crystal  space group  functional  result
Y$_{3}$MgAgAu$_{2}$Al$_{2}$  No. 38  DFT-r2SCAN  unscreened plasma energy of free electrons 3.79 eV; least unscreened plasma energy over polarisations 2.45 eV; lowest plasmon 12.95 eV; plasmonic quality −ε1/ε2 at 633 nm 0.11; sunlight absorbed by an opaque piece 40 %; daylight through a 10 nm film 25 %
Ba$_{4}$InIrO$_{8}$  No. 65  DFT-r2SCAN  mean Bader charge (Ba) 1.55 e; mean Bader charge (In) 1.93 e; mean Bader charge (Ir) 1.99 e; mean Bader charge (O) -1.27 e